DFT results

Formula  Symmetry  Case  Theory  Remark  Result  experiment
ferroelectric alpha-K2ZnBr4  P21  neutral Br vacancy (site 4 of 4), 28-atom cell, from the pure elements  HSE06  doubtful: it includes the strain energy of another functional's geometry  energy of formation 3.4 eV  -
RbSrSb  #129  -  PBEsol  -  m$_{e}$* 0.21 m_e  -
Zr$_{3}$CoAl$_{3}$Sn$_{2}$  #157  neutral Al vacancy (V$_{\mathrm{Al}}$), 27-atom cell, chemical potentials of the pure elements  PBEsol  -  energy of formation 1.9 eV  -
Ta2WV3C6  C2/m  -  mBEEF  -  D(E) averaged from about 0.4 eV below to about 0.4 eV above E$_{F}$ 0.467 states/eV per atom  -
Ti$_{6}$In$_{2}$N (10$\bar{1}$0) surface  #164  film thickness 10.2 Å  r2SCAN+D3(BJ)-ATM  -  E$_{vac}$ − E$_{F}$ 4.2 eV  -
Ca$_{3}$Mg$_{4}$Y$_{2}$  #164  -  r2SCAN+SOC  doubtful: it includes the strain energy of another functional's geometry  formation energy per atom 0.0 eV per atom  -
VMo$_{6}$  #166  neutral Mo vacancy (Vac$_{\mathrm{Mo}}$) (next to 5 Mo and 3 V), periodic cell with 28 atoms  r2SCAN+D3(BJ)  -  D(E) averaged from about 0.4 eV below to about 0.4 eV above E$_{F}$ 0.634 states/eV per atom  -
InGa2AlS6  C2/c  (001) surface, 6.2 Å film  HSE06  -  surface energy γ 0.3 J/m²  -
Cd$_{2}$GeSiP$_{4}$  #82  -  r2SCAN  -  volume per atom 22 A^3/atom  -
KSrNb$_{2}$O$_{6}$F  #71  neutral Nb vacancy (V$_{\mathrm{Nb}}$), 44-atom cell, chemical potentials of the pure elements  SevenNet-0 (machine-learned potential)  -  energy of formation 11.9 eV  -
hexagonal FeGe  -  -  PBEsol+SOC  -  D(E) averaged from about 0.2 eV below to about 0.2 eV above E$_{F}$ 0.806 states/eV per atom; largest single-site spin moment (m$_{max}$) 1.345 Bohr magnetons; max. abs. orbital moment on a single atom 0.044 Bohr magnetons  ordered moment = 1.67 μB (hexagonal, for Fe, 4.2 K)
EuCuGa$_{3}$ (100) surface  #107  film thickness 8.4 Å  PBEsol  not the ground state  magnetic moment 1.4 μ_B/atom  -
CsAuF$_{6}$ (11$\bar{2}$0) surface  #166  film thickness 16.1 Å  r2SCAN  -  surface energy γ 0.1 J/m²  -
NaTiS$_{2}$  -  (11$\bar{2}$0) thin film, film thickness ~10 Å  PBEsol  -  a-axis lattice constant 6.016 Å; lattice parameter b 6.988 Å; ⟨d$_{NN}$⟩ 2.453 Å; thickness between the outermost atoms 9.126 Å  -
TaPt3Se8  P-3m1  S substituting for Se (site 2 of 4), 1 in 24  HISS  -  D(E) averaged from about 0.4 eV below to about 0.4 eV above E$_{F}$ 0.146 states/eV per atom  -
NiTl$_{2}$PbO$_{6}$  #5  -  r2SCAN  -  a-axis lattice constant 10.56 Å; lattice parameter b 5.464 Å; c-axis lattice parameter 5.139 Å  -